Calculated properties

| Compound | Symmetry | Case | Method | Result |
|---|---|---|---|---|
| Ga2AlP3 | C222 | - | PBE | maximum first-shell bond length around aluminum 2.380 Å |
| CdSiSe2 | P-6m2 | -3% uniaxial strain along [0001] | LDA | mean atomic volume 24.6 Å³/atom |
| stannite Cu2ZnSiTe4 | I-42m | - | PET-OMAD-S (machine-learned potential) | formation energy per atom -0.13 eV per atom |
| intermetallic Fe₂Co₃Ni₃ | P4mm, No. 99 | - | SevenNet-0 (machine-learned potential) | mean atomic volume 11.0 Å³/atom |